r²SCAN+rVV10 predicts that polar orthorhombic (Pca21) HfO2 with Sn on 6.25% of the cation sites ((111) film at 0% biaxial strain, one quasi-random Hf30Sn2O64 cell, uniform polarization reversal with the polar and spacer layers swapping roles) has a mean travel of the anions relative to the cations of 0.561 Å and an effective charge of an anion over its travel of -1.93 e.